First-principles data

At the DFT (PBEsol) level, Au1 Cs2 Cu1 Se1 Te1 in P1, no. 1 (remark: doubtful: it relaxed to a cell whose proportions differ from the given one's by over 8%) shows a bulk modulus B of 14 GPa.

At the SevenNet-0 (machine-learned potential) level, Al1 Au4 In3 Ti4 in Imm2, no. 44 shows a bulk modulus B of 126 GPa.

At the MACE-MPA-0 (machine-learned potential) level, MgLaPt in P4/nmm shows a bulk modulus B of 60 GPa.

At the DFT (PBEsol) level, MgBeSi2AsP3 in P1 shows a bulk modulus B of 82 GPa.

At the SevenNet-l3i5 (machine-learned potential) level, Pb3CdSeTe3 in Cm shows a bulk modulus B of 39 GPa.

At the PET-OMat-S (machine-learned potential) level, Ti4In2C in I41/amd shows a bulk modulus B of 115 GPa.

According to SevenNet-l3i5 (machine-learned potential), Y2Sc6SbAs7 in Imm2 has a bulk modulus B of 77 GPa.

At the EAM (force field) level, Fe5 Pd1 Pt4 in P4/mmm, no. 123 shows a bulk modulus B of 204 GPa.

At the r2SCAN meta-GGA level, Ag1 O2 Sr1 in C2/m, no. 12 shows a bulk modulus B of 92 GPa.

According to r2SCAN meta-GGA, Pd4Cu3Sn2 in C2/m has a bulk modulus B of 155 GPa.

According to PET-OMat-S (machine-learned potential), Nb2VCr in C2 (remark: doubtful) has a bulk modulus B of 181 GPa.

At the DFT (PBEsol) level, TaNi7As2 in I4/mmm shows a bulk modulus B of 192 GPa.